Simulation summary

1. elpasolite LaNaCs2Cl6 (space group Fm-3m, cubic): r2SCAN+rVV10 density 3.29 g/cm³, energy above competing phases 17 meV/atom, cohesive energy 4.01 eV/atom; vs experiment: LaNaCs2Cl6 (elpasolite, Fm-3m): density 3.26 g/cm³ (single crystal, Ce-doped)
2. TcReCa2O6 (space group R-3, rhombohedral): DFT (r2SCAN) density 6.52 g/cm³, cohesive energy 5.86 eV/atom
3. RuV3Ba2As4 (space group C2/m, monoclinic): DFT (r2SCAN) formation energy -0.83 eV/atom
4. AlHfFe2 (space group Fm-3m, cubic), without spin polarization: DFT (r2SCAN) formation energy -0.13 eV/atom
5. VBeKO4 (space group I-4, tetragonal): hybrid DFT (HSE06) theoretical band gap 5.07 eV
6. K2Co2O5 (space group C2/m): r2SCAN+U theoretical least direct gap 1.26 eV
7. SnPdZr (space group P63mc, hexagonal): DFT (r2SCAN) density 8.64 g/cm³, energy above competing phases 79 meV/atom, cohesive energy 5.13 eV/atom, states at Fermi level 0.23 per eV per atom; vs experiment: SnPdZr (AgAsMg type, F-43m): density 8.32 g/cm³ (powder, X-ray density)
8. CdBaSb2 (space group I4/mmm, tetragonal): r2SCAN+rVV10 density 6.44 g/cm³, energy above competing phases 14 meV/atom, cohesive energy 3.05 eV/atom, states at Fermi level 0.15 per eV per atom; vs experiment: density 6.56 g/cm³ (SrZnBi2 type, single crystal, X-ray density, X-ray diffraction)
9. LaAuTe (space group Pnma): DFT (r2SCAN) net magnetic moment 0.00 μB/atom
10. Ag2PbHg2O4 (space group P4/nbm): hybrid DFT (HSE06) theoretical band gap 1.47 eV
11. Tl3ScCl6 (space group P21/c): r2SCAN+rVV10 density 4.99 g/cm³, cohesive energy 3.67 eV/atom
12. AlUB4 (space group Cmmm, orthorhombic): DFT (r2SCAN) density 8.37 g/cm³, energy above competing phases 24 meV/atom, cohesive energy 6.08 eV/atom, states at Fermi level 0.35 per eV per atom
13. AlRhSc (space group P-62m, hexagonal): DFT (r2SCAN) density 5.71 g/cm³, energy above competing phases 70 meV/atom, cohesive energy 5.29 eV/atom, states at Fermi level 0.60 per eV per atom
14. Mn2LiRbAs2 (space group P4/nmm, tetragonal): r2SCAN+rVV10 net magnetic moment 0.00 μB/atom
15. WVCl6 (space group P2/m, monoclinic): r2SCAN+U+rVV10 net magnetic moment 0.00 μB/atom
16. SnNaS2 (space group R-3m, rhombohedral): DFT (r2SCAN) shear modulus 26 GPa, Young's modulus 66 GPa